Calculated properties

| compound | symmetry | system | method | result |
|---|---|---|---|---|
| HfS<sub>4</sub>W | Pmma, No. 51 | - | r2SCAN meta-GGA | density of electronic states g(E) within roughly 0.4 eV on either side of the Fermi level 0.447 states/eV per atom |
| MnPt3 | - | (111) film, about 9 Å thick, with Ta for the outermost Mn | r2SCAN meta-GGA | net spin moment 0.61 μB per atom |